Simulation summary

HSE06-D3(BJ)//r²SCAN+rVV10 with a CCSD(T) cluster correction predicts that the reaction SiH3(g) + H* → SiH4(g) (abstraction by a radical) at a surface C atom on H-terminated 4H-SiC(000-1) (0.98 nm² cell) (remark: not checked against measurements) has an adsorption energy before reaction (negative if bound) of -0.22 eV, a reaction energy (from the separated reactants to the separated products) of 0.43 eV, a reaction energy (from the separated reactants to the adsorbed products, before desorption) of 0.25 eV and a desorption energy of the gaseous product of 0.18 eV.
ωB97M-V/SMD//B3LYP-D4 predicts that the second transition state in the aqueous cleavage of the Si-N bond of Si(OH)3-NHBH2 (a cluster model of SiBN) by acid hydrolysis with H3O⁺ (3 further explicit waters, etchant at 1 mol/L, associative path; at this point: Si-N breaks and 2 H transfers) has a Si-N Wiberg bond order (bond to the leaving group) of 0.33, an intrinsic atomic orbital charge on the central Si of 1.88 e and an intrinsic atomic orbital charge on the leaving N of -0.82 e.
PBE0-D3(BJ)//ωB97X-D3(BJ) predicts that the process BHBr(g) + e⁻ → BH(g) + Br⁺(g) + 2e⁻ (remark: not checked against measurements) has a thermochemical threshold energy at 0 K of 15.75 eV.
B3LYP-D4/C-PCM gives HF2⁻-induced rupture of the Si–Si bond in the model SiGe cluster SiH2(OH)-Si(SiH3)(GeH3)2 in water (3 further explicit waters, etchant at 1 mol/L, associative path) (remark: this method missed its lab check) a Gibbs energy rise at 25 °C (between the two points that set ωB97M-V's barrier) of 54.9 kJ/mol.
ωB97M-V/SMD//B3LYP-D4 predicts that Si–N bond cleavage by H2O, aided by H2PO4⁻(aq), in the Si(NH2)3-NH2 cluster model of silicon nitride (3 further explicit waters, etchant at 1 mol/L, associative path) (remark: this method missed its lab check; ωB97M-V's Si-N barriers are far below those from measured etch rates) has a gas-phase electronic part of the Gibbs energy barrier at 25 °C of 60.1 kJ/mol, a continuum solvation part of the Gibbs energy barrier at 25 °C of 11.0 kJ/mol, a zero-point part of the Gibbs energy barrier at 25 °C of -2.1 kJ/mol, a thermal enthalpy part of the Gibbs energy barrier at 25 °C of -0.9 kJ/mol and an entropic (-TΔS) part of the Gibbs energy barrier at 25 °C of 1.5 kJ/mol.
r2SCAN meta-GGA gives the Σ83 (119)[1-10] symmetric tilt grain boundary in diamond-cubic Ge (remark: not checked against measurements; a lower structure may exist; may depend on the cell's size) a grain boundary energy of 0.488 J/m² and an excess volume per area of 0.18 Å.
transition-state theory on optB88-vdW//r²SCAN+rVV10 gives the reaction Hf(OtBu)4 → Hf(OtBu)3* + OtBu* (Hf(OtBu)4 = tetrakis(tert-butoxo)hafnium) at a full inhibitor layer of 3-hexyne (bound by hexyne → C6H9* + ½ H2; 3.2 per nm²), less one molecule per cell, on bare Ru(0001) slab (1.57 nm² cell, gas at 10 Pa) (remark: not checked against measurements; from a constrained structure, not a true saddle; the final products' energy is unknown; the inhibitors move aside, over an unknown barrier; with estimated vibrations) a log10 of the net rate per site in s⁻¹, ignoring competing reactions (150 °C) of -31.0, a log10 of the net rate per site in s⁻¹, ignoring competing reactions (250 °C) of -26.1 and a log10 of the net rate per site in s⁻¹, ignoring competing reactions (350 °C) of -22.7.
harmonic transition-state theory on r²SCAN+rVV10//rev-vdW-DF2 predicts that Ti(CH3)(a) → Ti(CH2)(a) + H(a) on the Al-terminated (110) face of Al3Ti (remark: the same calculation in rev-vdW-DF2 missed its lab check on barriers; the program warned about an electronic state; the barrier may be too low, as DFT didn't follow the whole path) has a log10 of the backward rate constant in s⁻¹ (300 °C, per site at unit coverages) of 6.3.
DFT (PBEsol) gives a 6-atom copper cluster adsorbed on the (2×1)-reconstructed Si(100) surface passivated by one OH and one H per dimer, with all OH aligned on one side of the row (unreacted with the surface) (remark: the same calculation in r2SCAN+rVV10 missed its lab check; an atom lies within the surface; rests on an intact structure that is metastable against reacting with the surface; the flat form isn't level) an energy of the heaped or upright form less the flat-lying form of 0.03 eV.
PBEsol on HSE06 geometries predicts that the point defect B_Al in wurtzite AlN (charge +1, spin 1/2, about Cs symmetry, nucleus: N with 1 B at 1.53 Å and 3 Al at 1.96 to 1.98 Å, 3.21 Å from the atom with the most spin, mean of 2 alike) has an isotropic ¹⁴N hyperfine coupling a of 0.67 MHz, an axial ¹⁴N hyperfine coupling b (A∥ = a + 2b) of 1.12 MHz, a quadrupole coupling eQVzz/h of ¹⁴N of -1.20 MHz and a net spin on the atom (in its Voronoi cell) of 0.019 electrons.
scalar-relativistic MP2 gives a neutral H atom interacting with a neutral Re atom in vacuum (lowest electronic state found, head-on collision, by centre-of-mass energy) (remark: not checked against measurements) a distance of closest approach (at 300 eV) of 0.3703 Å, a distance of closest approach (at 1000 eV) of 0.223 Å and a distance of closest approach (at 3000 eV) of 0.1294 Å.
r²SCAN+rVV10//rev-vdW-DF2 predicts that the reaction Si(CH3)(OC(CF3)(CHC(CF3)(O)))* → SiOC(CF3)(CHC(CF3)(O))* + CH3* on Ir(111) (remark: the same calculation in rev-vdW-DF2 missed its lab check) has an activation barrier from the adsorbed reactant of 1.27 eV.
HISS predicts that the B_Ga-V_Ga complex in wurtzite GaN (net spin 1 μB at charge +2 and 0 μB at charge +1, in a metastable form at charge +1) (remark: the same atoms are lower as another defect; the spin is unsure; may be a broken-symmetry spin state; such values missed their lab check) has an emission width at 0 K (electron capture at charge +2) of 0.43 eV.
LAK + defect scattering theory gives off-center O on the Al site in Al3Hf (#139) (the 4d Al site, D022 structure) (remark: not checked against measurements; another form has nearly the same energy) a residual resistivity in the dilute limit (averaged over directions) of 43.2 μΩ cm per at.%.
RPBE on rescaled r²SCAN geometries predicts that one carbon atom introduced into the amorphous Ru50Ta50 structure (mean over cells, without zero-point energy) (remark: not checked against measurements; for H in metallic glasses such barriers are mostly above the measured ones; a learned potential made the glass) has an activation energy of permeation (per atom, from diamond) of 0.93 eV and an activation energy of diffusion of 1.79 eV.
ωB97X-D3(BJ) gives gaseous GaHF2⁺ (doublet, rearranged, cation of: difluorohydridogallium) a lowest Hirshfeld spin population on one F atom of 0.04 and a highest Hirshfeld spin population on one F atom of 0.13.